Simulation summary

Task: estimate the DFT (LDA) result for Ag3Cu3N2 in P-4m2 (remark: doubtful: it includes the strain energy of another functional's geometry).
Answer: E_f 0.51 eV per atom

Q: What does SevenNet-l3i5 (machine-learned potential) give for AgAuMn2As2 in P-4m2 (remark: without LO-TO splitting)?
A: The top zone-centre optical mode is 209 1/cm.